Computed values

## N vacancy plus H close to the interface between Si$_{3}$N$_{4}$ and a polar face of Al$_{0.25}$Ga$_{0.75}$N, 1.2 Å into the amorphous Si3N4 from interface 1, the metal face, (0001), of Al0.25Ga0.75N against Si3N4
DFT-HSE06 results
remark: one site in one model; the defect moves or rebonds away from this site; not checked against measurements
H binding energy, E$_{F}$ at the bottom of the Al$_{0.25}$Ga$_{0.75}$N conduction band, reference interstitial H 5.7 Å into amorphous Si$_{3}$N$_{4}$, positive when bound: -0.82 eV